DFT results

Task: estimate the PBEsol result for Si: silicon with 1 P and 2 Sb added, and 4 Si removed, in charge state +2, structure 358f78.
Answer: energy difference ΔE with respect to the starting configuration -0.34 eV